{"compound": "Ta self-diffusion along the Σ7 (321)[-111] symmetric tilt grain boundary in bcc Ta", "method": "PBEsol", "remark": "the same calculation in r2SCAN missed its lab check", "Ta monovacancy formation energy [eV]": 1.39}